When HgZnSTe [P-4m2] is calculated with PBE+D3(BJ), the formation energy is -0.40 eV per atom.

When monoclinic Au2P3 [No. 12] (+1.6% uniaxial strain along [010], other dimensions held) is calculated with vdW-DF-cx, the theoretical band gap is 0.00 eV.

When tetragonal AlCuAg2 [No. 123] (at 8 GPa) is calculated with rSCAN, the density of states within about 0.2 eV of the Fermi level is 0.262 states/eV per atom and the mean Fermi velocity is 11.73 10⁵ m/s.

We ran DFT (PBE) on HfSnCl8 [P2] (-4.5% uniaxial strain along [100]) (remark: doubtful) and found that its hole mass (harmonic mean over directions) is 2.035 m_e.

We ran DFT (PBE) on tetragonal GaMn [No. 123] (on the lattice of TiGa) and found that its density of states within about 0.2 eV of the Fermi level is 0.735 states/eV per atom, its mean Fermi velocity is 3.949 10⁵ m/s, its spin polarisation near the Fermi level is -12.54 % and its largest spin moment on one atom is 3.418 μB.

When tetragonal CrTiN2 [No. 123] (-2.4% biaxial strain in the (110) plane) is calculated with DFT (PBEsol), the volume is 8.6 Å³ per atom.

When monoclinic V2CrScO8 [No. 12] is calculated with PBE+U, the magnetic moment is 0.25 μB per atom.

When RbCuAlN2 [P-4m2] is calculated with DFT (PBE), the magnetic moment is 0.13 μB per atom.

We ran HSE06@PBE on BeBrCl [Ima2] (-1% uniaxial strain along [001]) and found that its theoretical smallest direct gap is 7.054 eV.

When YScAlN3 [P3m1] (+0.5% biaxial strain in the (0001) plane) is calculated with MACE-MPA-0 (machine-learned potential) (remark: without LO-TO splitting), the highest zone-center phonon is 644 cm⁻¹.

When tetragonal PbCdAs2 [No. 115] is calculated with DFT (PBEsol), the volume is 29.3 Å³ per atom.

We ran DFT-LDA on monoclinic ZrLa2BaO6 [No. 14] (remark: doubtful: it includes the strain energy of another functional's geometry) and found that its formation energy is -3.49 eV per atom.

We ran DFT (PBE) on orthorhombic NbTaFe2O8 [No. 44] (remark: not the ground state) and found that its hole mass (harmonic mean over directions) is 2.510 m_e and its largest spin moment on one atom is 4.259 μB.

When rhombohedral Fe2BiTiO6 [No. 146] (+2.4% uniaxial strain along [1-100]) is calculated with DFT (PBEsol) (remark: not the ground state; doubtful: the result may have an error that comes from the set-up or the analysis), the longest distance from Fe to its first shell of neighbours is 2.204 Å.

We ran SCAN on rhombohedral TiHfCSi [No. 160] (+1.5% biaxial strain in the (0001) plane) and found that its theoretical band gap is 0.00 eV.

We ran PET-OMat-S (machine-learned potential) on rhombohedral GaBP2 [No. 160] (+1.6% biaxial strain in the (0001) plane, other dimensions held) and found that its lowest optical phonon at the zone centre (negative if imaginary) is 129.6 cm⁻¹.

When monoclinic Si2GeN4 [No. 11] is calculated with GFN1-xTB (tight binding), the electron effective mass is 0.98 electron masses.

When TiPtS2Se2 [P-3m1] (+2% biaxial strain in the (0001) plane) is calculated with GFN1-xTB (tight binding) (remark: doubtful: it relaxed to a cell whose proportions differ from the given one's by over 8%), the theoretical band gap is 0.00 eV.

When MgZrTa2O8 [Cm] is calculated with SevenNet-0+D3(BJ) (machine-learned potential) (remark: without LO-TO splitting), the highest zone-center phonon is 941 cm⁻¹.

We ran RPBE on tetragonal NiFe2Ru [No. 123] (+3% uniaxial strain along [001], other dimensions held) and found that its density of states within about 0.2 eV of the Fermi level is 1.548 states/eV per atom, its mean Fermi velocity is 1.922 10⁵ m/s, its spin polarisation near the Fermi level is -16.19 % and its largest spin moment on one atom is 2.507 μB.

When Sc5N4P [R-3m] (+4.5% biaxial strain in the (11-20) plane) is calculated with DFT (PBE), the density of states within about 0.2 eV of the Fermi level is 0.174 states/eV per atom, the energy relative to the unstrained cell is 48.31 meV/atom and the mean in-plane stress, positive in tension is 13.12 GPa.

When a sheet of SnSe is calculated with DFT-LDA, the lattice constant a is 4.195 Å, the mean distance to the nearest neighbour is 2.681 Å and the height between the outermost atoms is 2.682 Å.

Experiment gives SrSe (Fm-3m) a melting point of 1873 K (phase diagram). We ran r2SCAN meta-GGA on rock-salt SrSe [Fm-3m] and found that its melting point is 2473 K.

When Au3InSb [P2/m] is calculated with vdW-DF-cx, the density of states within about 0.2 eV of the Fermi level is 0.354 states/eV per atom.

When rhombohedral LiKSb2F12 [No. 166] is calculated with HSE06@PBE, the theoretical smallest direct gap is 7.494 eV.

When trigonal PbSi5C6 [No. 157] is calculated with r2SCAN meta-GGA (remark: without LO-TO splitting), the highest zone-center phonon is 895 cm⁻¹.

We ran EAM (force field) on tetragonal Al4CuAu [No. 97] (+1% uniaxial strain along [001]) and found that its volume is 17.3 Å³ per atom.

We ran r2SCAN meta-GGA on hexagonal YH3O3 [No. 176] and found that its theoretical band gap is 4.31 eV.

When SnSi5 [Imm2] is calculated with r2SCAN meta-GGA, the theoretical smallest direct gap is 0.766 eV.

In experiments on unstrained SiC (cubic, F-43m), the smallest direct gap is 6.0 eV (300 K). When SiC [P3m1] (+3.38% shear strain between [0001] and [1-100]) is calculated with HSE06@PBE, the theoretical smallest direct gap is 3.820 eV.

Measurements on BiFeO3 (perovskite) find a saturation moment per atom of 0.01 μB (in a saturating field, 5 K, weak ferromagnetism of canted antiferromagnet, epitaxial film, SQUID magnetometry). When rhombohedral BiFeO3 (bismuth ferrite) [No. 160] is calculated with DFT (PBEsol), the magnetic moment is 0.00 μB per atom.

When Cd2MgS2Se [Imm2] is calculated with TASK, the theoretical band gap is 3.24 eV.